DFT results

r2SCAN gives NbMoZn$_4$ (No. 216) an electrons per atom (filled shells, Nb 4d) of 4.7, a band centre from the Fermi level (filled shells, Nb 4d) of -1.95 eV, an electrons per atom (filled shells, Mo 4d) of 5.8, a band centre from the Fermi level (filled shells, Mo 4d) of -1.71 eV, an electrons per atom (filled shells, Zn 3d) of 9.9 and a band centre from the Fermi level (filled shells, Zn 3d) of -7.60 eV.
r2SCAN+U gives AcPaMo$_2$O$_8$ (No. 82) an electrons per atom (filled shells, Pa 5f) of 1.4, a band centre from the valence band top (filled shells, Pa 5f) of -3.44 eV, an electrons per atom (filled shells, Mo 4d) of 3.7, a band centre from the valence band top (filled shells, Mo 4d) of -4.09 eV, an electrons per atom (filled shells, O 2p) of 4.7 and a band centre from the valence band top (filled shells, O 2p) of -3.98 eV.
r2SCAN+U gives Rb$_3$U$_2$O$_7$ (No. 63) an electrons per atom (filled shells, O 2p) of 4.7 and a band centre from the valence band top (filled shells, O 2p) of -2.78 eV.
r2SCAN+rVV10 gives PuBr2Cl6 (C2/c) an electrons per atom (filled shells, Pu 6d) of 2.2, an electrons per atom (filled shells, Pu 5f) of 4.9, a band centre from the valence band top (filled shells, Pu 5f) of -1.68 eV, an electrons per atom (filled shells, Br 4p) of 4.9, a band centre from the valence band top (filled shells, Br 4p) of -1.82 eV and an electrons per atom (filled shells, Cl 3p) of 5.2.
r2SCAN predicts that CuAgIn2 (Imm2) has an electrons per atom (filled shells, In 5p) of 2.2 and a band centre from the Fermi level (filled shells, In 5p) of -3.49 eV.
r2SCAN+rVV10 predicts that Ba$_2$PdAuSb$_2$ (No. 187) has an electrons per atom (filled shells, Ba 5p) of 6.0, a band centre from the Fermi level (filled shells, Ba 5p) of -13.38 eV, an electrons per atom (filled shells, Pd 4d) of 9.5, a band centre from the Fermi level (filled shells, Pd 4d) of -2.40 eV, an electrons per atom (filled shells, Au 5d) of 9.7 and a band centre from the Fermi level (filled shells, Au 5d) of -4.59 eV.
r2SCAN+U gives RbNpO$_2$(NO$_3$)$_3$ (No. 167) an electrons per atom (filled shells, Rb 4p) of 6.0, a band centre from the valence band top (filled shells, Rb 4p) of -8.07 eV, an electrons per atom (filled shells, Np 6d) of 1.6, a band centre from the valence band top (filled shells, Np 6d) of -3.81 eV, an electrons per atom (filled shells, Np 5f) of 3.7 and a band centre from the valence band top (filled shells, Np 5f) of -1.52 eV.
r2SCAN predicts that Hf$_2$GeP (No. 194) has an electrons per atom (filled shells, Hf 5d) of 3.0, a band centre from the Fermi level (filled shells, Hf 5d) of -2.98 eV, an electrons per atom (filled shells, Ge 4s) of 1.3, a band centre from the Fermi level (filled shells, Ge 4s) of -8.61 eV, an electrons per atom (filled shells, Ge 4p) of 3.1 and a band centre from the Fermi level (filled shells, Ge 4p) of -2.32 eV.
r2SCAN predicts that LaNi$_4$Al (No. 187) has an electrons per atom (filled shells, La 5d) of 2.5, a band centre from the Fermi level (filled shells, La 5d) of -2.83 eV, an electrons per atom (filled shells, La 4f) of 0.2, a band centre from the Fermi level (filled shells, La 4f) of -1.81 eV, an electrons per atom (filled shells, Ni 3d) of 8.9 and a band centre from the Fermi level (filled shells, Ni 3d) of -1.81 eV.
r2SCAN predicts that Sc2InSn3 (I41/amd) has an electrons per atom (filled shells, Sc 3d) of 2.0, a band centre from the Fermi level (filled shells, Sc 3d) of -1.57 eV, an electrons per atom (filled shells, In 5s) of 1.2, a band centre from the Fermi level (filled shells, In 5s) of -5.51 eV, an electrons per atom (filled shells, In 5p) of 2.1 and a band centre from the Fermi level (filled shells, In 5p) of -3.66 eV.
r2SCAN predicts that HfCrGe (No. 62) has an electrons per atom (filled shells, Ge 4p) of 3.2 and a band centre from the Fermi level (filled shells, Ge 4p) of -3.36 eV.
r2SCAN gives Ca$_2$Ir$_4$AlGe$_3$ (No. 115) an electrons per atom (filled shells, Ir 5d) of 8.3, a band centre from the Fermi level (filled shells, Ir 5d) of -3.00 eV, an electrons per atom (filled shells, Al 3p) of 2.1, a band centre from the Fermi level (filled shells, Al 3p) of -4.10 eV, an electrons per atom (filled shells, Ge 4s) of 1.4 and a band centre from the Fermi level (filled shells, Ge 4s) of -9.65 eV.
r2SCAN+rVV10 gives Rb$_3$Sr$_2$PaSe$_6$ (No. 12) an electrons per atom (filled shells, Rb 4p) of 6.0, a band centre from the valence band top (filled shells, Rb 4p) of -10.10 eV, an electrons per atom (filled shells, Pa 6d) of 2.8, an electrons per atom (filled shells, Pa 5f) of 1.7, a band centre from the valence band top (filled shells, Pa 5f) of -0.59 eV and an electrons per atom (filled shells, Se 4p) of 5.0.
r2SCAN gives Ni$_2$PtGe$_4$ (No. 166) an electrons per atom (filled shells, Ge 4p) of 2.7 and a band centre from the Fermi level (filled shells, Ge 4p) of -4.21 eV.
r2SCAN predicts that GdTa$_3$O$_9$ (No. 11) has an electrons per atom (filled shells, Gd 5d) of 1.1, a band centre from the valence band top (filled shells, Gd 5d) of -2.80 eV, an electrons per atom (filled shells, Gd 4f) of 7.1, a band centre from the valence band top (filled shells, Gd 4f) of -2.43 eV, an electrons per atom (filled shells, Ta 5d) of 2.3 and a band centre from the valence band top (filled shells, Ta 5d) of -3.53 eV.
r2SCAN gives Ti$_5$NbRh$_4$ (No. 123) an electrons per atom (filled shells, Ti 3d) of 2.8, a band centre from the Fermi level (filled shells, Ti 3d) of -2.41 eV, an electrons per atom (filled shells, Nb 4d) of 4.5, a band centre from the Fermi level (filled shells, Nb 4d) of -1.73 eV, an electrons per atom (filled shells, Rh 4d) of 8.3 and a band centre from the Fermi level (filled shells, Rh 4d) of -3.54 eV.
r2SCAN predicts that Ru$_2$NbSn (No. 139) has an electrons per atom (filled shells, Sn 5p) of 2.7 and a band centre from the Fermi level (filled shells, Sn 5p) of -4.79 eV.
r2SCAN gives Na3U2PuN6 (C2/m, monoclinic) an electrons per atom (filled shells, Pu 5f) of 4.9, a band centre from the valence band top (filled shells, Pu 5f) of -1.61 eV, an electrons per atom (filled shells, N 2p) of 3.8 and a band centre from the valence band top (filled shells, N 2p) of -2.99 eV.
r2SCAN+U gives Ca2MnF6 (P42/mnm) an electrons per atom (filled shells, Mn 3d) of 5.1, a band centre from the valence band top (filled shells, Mn 3d) of -1.62 eV, an electrons per atom (filled shells, F 2p) of 5.8 and a band centre from the valence band top (filled shells, F 2p) of -3.96 eV.
r2SCAN gives Sr2NiPd3Sb4 (P-4m2) an electrons per atom (filled shells, Sb 5p) of 3.7 and a band centre from the Fermi level (filled shells, Sb 5p) of -3.34 eV.
r2SCAN gives Ca$_2$Pt$_7$Al$_{12}$ (No. 174) an electrons per atom (filled shells, Pt 5d) of 9.1, a band centre from the Fermi level (filled shells, Pt 5d) of -4.25 eV, an electrons per atom (filled shells, Al 3p) of 2.2 and a band centre from the Fermi level (filled shells, Al 3p) of -4.00 eV.
r2SCAN predicts that FeRu$_4$ZnGa$_2$ (No. 123) has an electrons per atom (filled shells, Ga 4s) of 1.1, a band centre from the Fermi level (filled shells, Ga 4s) of -7.34 eV, an electrons per atom (filled shells, Ga 4p) of 2.3 and a band centre from the Fermi level (filled shells, Ga 4p) of -3.73 eV.
r2SCAN+rVV10 predicts that C$_{22}$H$_{28}$K$_2$O$_{14}$ (No. 2) has an electrons per atom (filled shells, O 2p) of 4.9 and a band centre from the valence band top (filled shells, O 2p) of -3.12 eV.
r2SCAN+U+rVV10 predicts that CsPb$_2$VBr$_8$ (No. 2) has an electrons per atom (filled shells, Cs 5p) of 6.0, a band centre from the valence band top (filled shells, Cs 5p) of -6.90 eV, an electrons per atom (filled shells, Pb 6s) of 2.0, a band centre from the valence band top (filled shells, Pb 6s) of -6.57 eV, an electrons per atom (filled shells, Pb 6p) of 1.4 and an electrons per atom (filled shells, V 3d) of 3.5.